| compound | case | functional | remark | scatter (1σ) of the core-level O 1s binding-energy shift (over 63 sites) [eV] |
|---|---|---|---|---|
| amorphous InGaZnO4 (a-InGaZnO4) | O atom (of those within 4 Å) whose 1s level changes most at interstitial H (charge -1) | HSE06 ΔSCF on r²SCAN geometries | not checked against measurements; a learned potential made the glass; some sites aren't minima in HSE06; some sites include a lasting rearrangement of the glass; most sites probably have a lower form | 0.47 |